tetragonal TiW2Si6 (I4/mmm, no. 139) by DFT-r2SCAN → shear modulus 175 GPa, Young's modulus 407 GPa
monoclinic Dy3Rh7Si4 (C2/m, no. 12) by DFT-r2SCAN → shear modulus 77 GPa, Young's modulus 201 GPa
orthorhombic Mn5Ga2Si (Cmcm, no. 63) by DFT-r2SCAN → shear modulus 70 GPa, Young's modulus 168 GPa
orthorhombic LaYPd4 (Cmcm, no. 63) by DFT-r2SCAN → shear modulus 37 GPa, Young's modulus 99 GPa